First-principles data

| formula | symmetry | case | functional | result |
|---|---|---|---|---|
| Pd/Pd(100) at 340 K and 0.001 ML/s | - | - | VASP (PBE) | activation energy for terrace diffusion 0.737 eV; log₁₀(N_isl/cm⁻²) 12.60; share of the seed surface remaining bare after 1 ML of growth 31.7 %; atoms incorporated in the seed via site exchange 0.0 % |
| Tb3Cu4Sn4 | No. 71 | - | r2SCAN | E_f -0.58 eV per atom |
| (2 0 1)-oriented Sc2MgGa2 surface | No. 127 | - | PBE | surface energy σ 1.13 J/m^2 |
| La7Pd3 | No. 186 | - | r2SCAN | D_calc 6.96 g/cc; signed distance to the hull of all other phases (positive above) -16 meV per atom; cohesive energy (E_coh) 4.52 eV per atom; density of states at the Fermi level 1.04 per eV per atom |
| YNi2As2 | No. 129 | - | r2SCAN | E_f -0.85 eV per atom |
| ThIr3Si2 | No. 74 | - | r2SCAN | D_calc 14.52 g/cc; signed distance to the hull of all other phases (positive above) 31 meV per atom; cohesive energy (E_coh) 7.13 eV per atom; density of states at the Fermi level 0.22 per eV per atom |
| Li7Al3O8 | No. 2 | element: Li, temperature: 600, vacancies: 2 | PET-MAD corrected by r2SCAN, by classical dynamics | Li diffusion activation energy Ea (2% of Li sites vacant, MD with a DFT-corrected MLIP) 0.59 eV |
| ordered CuI0.5Cl0.5 | No. 122 | ion: Cu, by: vacancy, directions: 3 | r2SCAN+rVV10 (on a learned potential's structures, which DFT didn't relax again where its forces were small, with any size correction from that potential's own relaxations) | Em (Cu vacancy, 3D) 0.13 eV |